According to PET-OMat-S (machine-learned potential), MnCoAs (space group F-43m) has a Poisson's ratio (Hill average) of 0.331, a longitudinal speed of sound in a polycrystal of 5.266 km/s, a transverse speed of sound in a polycrystal of 2.647 km/s and an elastic Debye temperature of 366.8 K.